Simulation summary

CsTe (P-62m), under an applied pressure of 0.5 GPa | HSE12 | calculated band gap 1.60 eV
Pd2AuCuSn4 (P312) | PBEsol | calculated band gap 0.00 eV